Computed values

(20-21)-oriented Ir2MoTi3 surface (#164) | r2SCAN | specific surface energy 3.00 J/m2
PtCd7Hg8O16 (#12) | r2SCAN | formation enthalpy -0.78 eV atom⁻¹
Zr4NbTe4 (I4/m) | r²SCAN+rVV10 | γ (most stable face and termination) 0.60 J/m2 | Φ (lowest-energy face, lowest-energy termination) 3.50 eV
(001)-oriented Hf4N5 surface (#87) | r2SCAN | work function Φ 2.75 eV
(10-1)-oriented OsNiSb6 surface (#12), NM calculation | PBEsol | specific surface energy 0.87 J/m2
Zn16GeSi7O32 (#82) | r²SCANh | magnetization M 0.00 μ_B/atom
(112)-oriented NiW2B2 surface (#71) | r2SCAN (remark: on (112), next to W) | adsorption energy ΔE_ads of H2S dissociated into neighboring fragments, calculated with r2SCAN -2.15 eV
ZnBeSe2 (I-42d) | the study of doping limits (r²SCAN+rVV10, against HSE06's band edges) | VBM-referenced Fermi energy at the hole-doping limit -0.55 eV | n-type doping limit below the conduction band minimum 0.87 eV